Calculated properties

compound  case  theory  remark  result
electron-impact ion-pair formation from gas-phase Mo(CO)3(PH3) producing Mo(CO)2(PH3)⁻ and CO⁺  -  PBE0-D3(BJ)//ωB97X-D3(BJ)  not checked against measurements  thermochemical onset at 0 K 15.07 eV
amorphous WO3 slab with a surface OH density of 4.1 per nm², modeling the native oxide on tungsten  reaction O-H* + HfCp2Cl2 → O-Hf(C5H5)2Cl* + HCl (HfCp2Cl2 = dichlorobis(cyclopentadienyl)hafnium), 1.46 nm² cell, gas at 10 Pa  transition-state theory on HSE06-D3(BJ)//r²SCAN+rVV10  r2SCAN+rVV10 missed its lab check on sticking probabilities; a lower path may exist; a structure isn't fully relaxed; one patch of a glass that a learned potential made  log10 of the net rate per site in s⁻¹ at 150 °C, ignoring competing reactions 4.0; log10 of the net rate per site in s⁻¹ at 250 °C, ignoring competing reactions 3.3; log10 of the net rate per site in s⁻¹ at 350 °C, ignoring competing reactions 2.5; log10 of the net rate per site in s⁻¹ at 450 °C, ignoring competing reactions 1.9
bare monoclinic ZrO2(-111) slab  etch step PF3(g) → F (on 1 Zr) + PF2 (on 1 O and 2 Zr) (PF3 breaking its P-F bond), 1.33 nm² cell  HSE06-D3(BJ)//r²SCAN+rVV10  not checked against measurements; the path starts from an adduct; the saddle covers only a later part of the step; the saddle covers only part of the step  reverse activation energy 0.09 eV
CH3C(O)CO/Cu(111) adsorption system  -  rev-vdW-DF2  -  net atoms-in-molecules (AIM) charge of the adsorbate -0.71 e; work-function difference between the surface with and without the adsorbate, one adsorbate per 0.9 nm² -0.50 eV; harmonic ν_max of the adsorbate 3067 1/cm
amorphous gallium zinc oxide with an atomic Ga:Zn ratio of 1:1  O atom (bonded to 3 Ga; 3.19 Å from the defect) at an O vacancy holding two H (charge +2; as one H on metal and a hydroxyl; the missing O was bonded to 2 Ga and 1 Zn; nearest metals Ga at 1.7 Å, Ga at 2.1 Å, Zn at 2.2 Å, Zn at 3.3 Å and Zn at 3.5 Å)  r2SCAN  such values missed their lab check; a learned potential made the glass  oxygen-17 quadrupolar coupling C_Q 5.34 MHz; η (EFG) 0.50
hydrogen interstitial defect in amorphous In-Ga-Zn oxide of metal composition In:Ga:Zn = 3:1:2  168-atom sample no. 6  r2SCAN  a learned potential made the glass; the activation energy is too high, to judge by measurements; the highest saddle's energy is only estimated; corrected for the glass's own relaxation  Em (long-range, from the deepest site), q = +1 1.11 eV
amorphous In-Ga-Zn oxide (In:Ga:Zn = 1:1:2)  H atom (neighbours Ga at 1.66 Å (which has 3 O), Zn at 1.70 Å (3 O); nearest O at 2.67 and 2.81 Å) at an O vacancy holding one H (charge 0; as H on metal; the missing O was bonded to 1 Ga and 2 Zn; nearest metals Ga at 1.8 Å, Zn at 2.1 Å, Zn at 2.7 Å, Zn at 2.8 Å and Zn at 3.7 Å)  LAK on r²SCAN geometries  not checked against measurements; a learned potential made the glass; it may ionize in a larger cell; this form is never the stable one in HSE06  isotropic part of the ¹H hyperfine tensor 17.3 MHz; principal value of A(¹H) with the smallest magnitude 15.7 MHz; second-strongest principal hyperfine coupling to the hydrogen-1 nucleus 16.0 MHz; largest-magnitude principal value of the ¹H hyperfine tensor 20.2 MHz
Σ3 (55-4)/(-1-18)[1-10] asymmetric tilt grain boundary in fcc Al  -  PBEsol  the same calculation in r2SCAN missed its lab check  excess energy of the grain boundary per unit area 0.416 J/m^2
Re(0001) with 8.6 F per nm² on its terrace  etch step *ReF5 + *F → ReF6(g) (the Re is an adatom, and takes F from the terrace), 1.05 nm² cell  rev-vdW-DF2//r²SCAN+rVV10  not checked against measurements; the open-shell product is less sure  largest cumulative energy rise from any state to a later one on the reaction and desorption pathway 2.36 eV
fluorinated α-Al2O3 (0001) surface with an F coverage of 15.3 nm⁻²  ligand transfer F* + GeCl4 → Cl* + GeFCl3, which hands Cl to a top Al atom (originally bonded to 3 O and 3 F), 1.37 nm² cell  transition-state theory on HSE06-D3(BJ)//r²SCAN+rVV10  r2SCAN+rVV10 missed its lab check on barriers; a lower path may exist; a surface atom is also pulled from its site  base-10 logarithm of the forward rate per unoccupied site in s⁻¹, from the gas at 1 Torr, 150 °C -35.1; base-10 logarithm of the forward rate per unoccupied site in s⁻¹, from the gas at 1 Torr, 250 °C -28.1; base-10 logarithm of the forward rate per unoccupied site in s⁻¹, from the gas at 1 Torr, 350 °C -23.3; log10 of the first-order rate constant in s⁻¹ for reaction of the adsorbed reactant at 150 °C -28.5; log10 of the first-order rate constant in s⁻¹ for reaction of the adsorbed reactant at 250 °C -20.7; log10 of the first-order rate constant in s⁻¹ for reaction of the adsorbed reactant at 350 °C -15.3
OH adlayer on the Si/Ti-terminated Ti5Si3(0001) surface  1.44 nm² cell  optB88-vdW//rev-vdW-DF2  not checked against measurements; its magnetic state may differ from rev-vdW-DF2's; the program warned about an electronic state  average formation energy per adsorbate at a coverage of 2.8 nm⁻², relative to gas-phase H2O and H2 -2.11 eV
fluorinated anatase TiO2(101) surface bearing 10.3 F per nm²  ligand transfer F* + TiCl4 → Cl* + TiFCl3, which hands Cl to a top Ti atom (originally bonded to 4 O and 2 F), 1.16 nm² cell  transition-state theory on RPBE//r²SCAN+rVV10  r2SCAN+rVV10 missed its lab check on barriers; a lower path may exist  base-10 logarithm of the forward rate per unoccupied site in s⁻¹, from the gas at 1 Torr, 150 °C -17.7; base-10 logarithm of the forward rate per unoccupied site in s⁻¹, from the gas at 1 Torr, 250 °C -14.2; base-10 logarithm of the forward rate per unoccupied site in s⁻¹, from the gas at 1 Torr, 350 °C -11.7
bare molybdenum(110)  reaction MoCl5 → MoCl4* + Cl* at a full inhibitor layer of benzaldehyde (bound by benzaldehyde → C7H5O* + ½ H2; 2.0 per nm²), less one molecule per cell,, 1.54 nm² cell  optB88-vdW//r²SCAN+rVV10  not checked against measurements; other bonds change too  E(adsorbed products) − E(separated reactants) -6.65 eV
rock salt magnesia  substitutional P impurity at the O site, in its lowest form at each charge  DD-r²SCAN  the supercell may bias an open shell's anisotropy; not checked against measurements  strain derivative of the defect formation energy, dE_f/dε, for biaxial tension in the (001) plane, q = +1, EF at the VBM -293 meV/%; minimum ∂E_form/∂ε over orientations, uniaxial tension along [110] with lateral relaxation, charge state +1, Fermi level at Ev -174 meV/%; strain coefficient of the formation energy (tension positive) for uniaxial loading along [110] with free lateral relaxation, most positive over orientations, charge +1, Fermi level at EV -101 meV/%
GaEt3 adsorbed on a free monolayer of WSe2  coverage 0.66 per nm², intact  r²SCAN+rVV10  -  surface deformation energy 0.00 eV; distortion energy of the adsorbate, E_dist,ads 0.02 eV; adsorbate-surface interaction energy E_int at the adsorbed geometry -0.74 eV; nonlocal correlation contribution to the adsorption energy (dispersion) -0.51 eV
reaction MoCl5(NCO)(g) + e⁻ → MoCl4(NCO)⁺(g) + Cl⁻(g) + e⁻  -  B2GP-PLYP-D3(BJ)//ωB97X-D3(BJ)  not checked against measurements  thermochemical onset at 0 K 6.75 eV